formula & space group & case & theory & remark & result \\
\hline
Ba2Rh2In3 & C2/m & (010) surface, ending in Ba2Rh2In3 over Ba2Rh2In3 & r2SCAN & - & Δz of surface Ba (positive away from the slab center) 0.43 Å; Δz of surface Rh (positive away from the slab center) -0.40 Å \\
rhombohedral yttrium oxide fluoride & - & diffusion of interstitial carbon, +4 charge state & HSE06 & In r2SCAN a form with the displaced host atom further from the guest, or the host further rearranged, lies up to 0.2 eV below the lowest compact form; In r2SCAN the search met a form with two or more host atoms on other elements' sites, 1.8 eV under the path's top & E_mig within the (0 0 1) plane 1.36 eV \\
rhombohedral Mg2B & R3m, no. 160 & (10-11) face, outermost layer B, subsurface Mg & r2SCAN & - & workfunction 3.9 eV \\
α-aluminum(III) oxide & - & La_Al-Ca_Al complex & PBE0 & the host may rearrange around Ca_Al–La_Al(+1) & (2+/+) double donor level above the valence band 0.77 eV; (+/0) donor level above the valence band 1.10 eV \\
monoclinic Al2Ca4Si2O11 & C2, no. 5 & P_Si & r²SCAN with HSE06 band edges & - & E_ZPL (hole capture, initial charge -3) 4.94 eV; Franck-Condon shift d_FC for capture of a hole by a center of charge -3 1.35 eV; average phonon energy for hole capture in charge state -3 69 meV; lower bound on the Huang–Rhys factor S for hole capture in charge state -3 19.6; ΔE_b (classical, nonradiative hole capture, q = -3) 2.39 eV; peak emission energy E_em for hole capture at charge -3 (if radiative) 3.59 eV \\
tetragonal FeSr2O3F & P4/nmm, no. 129 & V_F[0], F-rich conditions & r²SCAN+U & ends as O on F's site beside a vacancy of O & E_f 6.0 eV \\
monoclinic Au3F8 & P2_1/c, no. 14 & (100) face, outermost layer F, subsurface F, F and Au & r²SCAN+rVV10 & - & atom-projected moment m of the Au atoms closest to the surface 0.02 μ_B \\
tetragonal magnesium tin nitride & I-42d, no. 122 & H_i & r²SCAN with HSE06 band edges & - & (+/0) donor level above the valence band 2.15 eV; (+/0) donor level below the conduction band 0.03 eV \\
orthorhombic Bi2MgBa2 & Cmc2_1, no. 36 & (021) face, outermost layer half a layer of BaBi, subsurface Mg and, on the other side, outermost layer half a layer of BaBi, subsurface BaBi and Ba & r²SCAN+rVV10 & - & mean surface energy γ 0.68 J/m2; mean tensile surface stress τ (in-plane average) 0.0 N/m \\
monoclinic PdAg2BaF6 & C2/m, no. 12 & Ba_Ag, Δμ at the growth limit of lowest defect ΔH_f & r²SCAN with HSE06 band edges & further charges may be stable & formation energy with the Fermi level at midgap 2.03 eV \\
Tm2Ti2O7 & Fd-3m & Mn on Ti's site & r²SCAN with HSE06 band edges & further charges may be stable; Its formation energy is below zero at every Fermi level, so either the crystal takes up this defect in bulk, or a competing phase that would limit it isn't listed & E_ZPL (hole capture, initial charge -1) 3.04 eV; Franck-Condon shift d_FC for capture of a hole by a center of charge -1 1.00 eV; average phonon energy for hole capture in charge state -1 73 meV; lower bound on the Huang–Rhys factor S for hole capture in charge state -1 13.7; ΔE_b (classical, nonradiative hole capture, q = -1) 1.04 eV; peak emission energy E_em for hole capture at charge -1 (if radiative) 2.04 eV \\
trigonal PdNiZnF6 & P-31c, no. 163 & (10-10) face, outermost layer ZnF2 (out of ZnNiF4), subsurface NiF2 (out of ZnNiF4) and Pd2F4 & r²SCAN+U & - & atom-projected moment m of the Ni atoms closest to the surface 1.74 μ_B; atom-projected moment m of the Pd atoms closest to the surface 0.00 μ_B \\
orthorhombic Sn5La3 & Cmcm, no. 63 & V_La[0], Wyckoff 4c, x = 0, y = 0.14, z = 0.25, lanthanum-rich & r2SCAN & - & formation energy before relaxation 2.84 eV \\
Si2ON2 & Cmc21 & Sc on Si's site & r²SCAN with HSE06 band edges & further charges may be stable & (0/-) acceptor level above the valence band 1.39 eV; (0/-) acceptor level below the conduction band 5.21 eV \\
hexagonal Bi2NiZr6 & P-62m, no. 189 & (0001) face, outermost layer Zr3Bi2, subsurface Zr3Ni & r2SCAN & - & workfunction 3.9 eV \\
monoclinic BiY3O3 & C2/m, no. 12 & Cl_O, Wyckoff position 4i (0.06, 0, 0.19) & r²SCAN with HSE06 band edges & - & (+/0) donor level above the valence band 0.19 eV; (+/0) donor level below the conduction band 0.52 eV; (0/-) acceptor level above the valence band 0.32 eV; (0/-) acceptor level below the conduction band 0.39 eV \\
orthorhombic ScAgBaSe2S & Cmcm, no. 63 & (001) face, outermost layer half a layer of BaAgS, subsurface Se & r2SCAN & - & scalar surface stress ½ Tr f (positive if tensile) 0.0 N/m \\
orthorhombic Bi2BaO5 & Cmcm, no. 63 & (100) face, outermost layer Bi2BaO5, subsurface Bi2BaO5 & r2SCAN & - & workfunction 4.4 eV \\
Cs4Re6(CN)4S9 & P-1 & (01-1) surface, ending in N over N and Cs, from the bulk band edges & HSE06 & - & ionization potential 4.7 eV \\
monoclinic ordered Hf0.5Zr0.5O2 & Pc, no. 7 & V_Zr-W_Hf complex, compositionally ordered alloy & HSE06 & some electrons of W_Hf–v_Zr(-7) may be the host's own; W_Hf–v_Zr(-7) may not be converged; a level of W_Hf–v_Zr may be missing & metastable (6-/7-) transition level above the valence band 5.35 eV; metastable (6-/7-) transition level below the conduction band 0.24 eV \\
Lu0.2In1.8Si2O7 & C2/m & random alloy & r2SCAN & - & mixing enthalpy ΔH_mix 1.4 meV per atom; solid-solution interaction parameter W 0.086 eV per shared site; crystallographic density D_x 5.14 g/cm³; relative volume deviation from Vegard's law 0.0 % \\
orthorhombic CdLi2SiS4 & Pmn2_1, no. 31 & Ag_Cd, Δμ at the growth limit of lowest defect ΔH_f & r²SCAN with HSE06 band edges & further charges may be stable & formation energy with the Fermi level at midgap -0.10 eV \\
A15 Cr3Ge & - & (110) face, outermost layer half a layer of Ge, subsurface Cr & r2SCAN & - & Δz of surface Ge (positive away from the slab center) 0.06 Å \\
Zn3MoN4 & Pmn21 & (010) surface, ending in Zn2N2 over ZnMoN, from the bulk band edges & r2SCAN & - & E_vac − E_CBM 3.2 eV \\